Computed values

La3Pd4 (space group Cmcm) by r2SCAN -> unscreened Drude plasma energy 2.81 eV, minimum unscreened plasma energy over polarizations 2.46 eV, lowest plasmon excitation energy 10.35 eV, localized surface plasmon resonance quality factor −ε_1/ε_2 at 633 nm 0.12, total solar absorptance of an opaque surface 46 %, daylight transmittance of a 10 nm film 36 %
BaCu2Te2 (space group Pnma, orthorhombic) by r²SCAN+rVV10 shifted to the HSE06 gap -> static refractive index n(0) 3.12, electronic part of the relative permittivity (ε_el) 9.74, index of refraction at 589 nm 3.66, long-wavelength refractive-index anisotropy 0.206, Δn at 589 nm 0.474, photon energy at which the direct absorption coefficient reaches 1 μm⁻¹ 1.57 eV